HSE06 predicts that AlY3 (Pm-3m, no. 221) has a calculated energy gap of 0.00 eV. HISS gives Ba4C3F (Pm-3m, no. 221) a calculated energy gap of 0.00 eV.